DFT results

| formula | system | theory | remark | result |
|---|---|---|---|---|
| amorphous In-Ga oxide (In:Ga = 1:2) | O atom (bonded to 3 Ga at 1.88 to 1.93 Å), defect-free, quenched sample 7 | LAK on r2SCAN geometries | such values missed their lab check; a learned potential made the glass | nuclear quadrupole coupling constant C_Q of ¹⁷O 6.07 MHz |
| α-cristobalite SiO2(101) with 4.9 single silanols per nm² | etch step (*O)3Si(OH) + HF(g) + HF(g) → (*O)3SiF + HF(g) + H2O(g) (HF replacing OH, with a second HF as the proton's relay), 1.63 nm² cell | transition-state theory on ωB97M-V//r2SCAN+rVV10 | r2SCAN+rVV10 missed its lab check on barriers | log10 k$_{ads}$→TS (s⁻¹) at 25 °C, adsorbed state as reactant -4.8; log10 k$_{ads}$→TS (s⁻¹) at 250 °C, adsorbed state as reactant 2.2; log10 k$_{ads}$→TS (s⁻¹) at 600 °C, adsorbed state as reactant 5.9 |